Calculated properties

Calculations on a niobium-for-titanium substitution in Cu$_2$MgTiS$_4$ (space group No. 121) (in the growth regime where the defect forms most readily) with r2SCAN with HSE06 band edges (remark: further charges may be stable) yield a formation energy with Fermi level at valence band top (charge +1) of -0.04 eV, a formation energy with Fermi level at valence band top (charge 0) of 1.38 eV and a formation energy with Fermi level at valence band top (charge -1) of 3.47 eV.